[r2SCAN meta-GGA] TiGeSi (Fdd2), (010) surface, 4.3 Å film: work function = 4.18 eV
[GGA-PBE] Ta1 W1(0 1 0) surface (No. 65), 13.9 Å film: work function = 4.77 eV
[GGA-PBE] Ge2 Hf1 Pt1(1 0 0) surface (No. 31), 5.7 Å film: work function = 4.49 eV
[rev-vdW-DF2] FeGa2S4 (P-3m1), sheet, 1 layer: work function = 4.51 eV
[r²SCAN+rVV10] Nb, (001) film, about 12 Å thick, with Ti for the outermost Nb: work function = 3.41 eV
[revPBE] In, (111) film, about 9 Å thick, with Ag for the outermost In: work function = 3.90 eV
[optB88-vdW] Ni1 Pt1 Te2(101̄0) surface (No. 164), 7.2 Å film: work function = 4.64 eV
[GGA-PBEsol] B2 ruthenium monosilicide(1 1 0) surface, 8.2 Å film: work function = 4.99 eV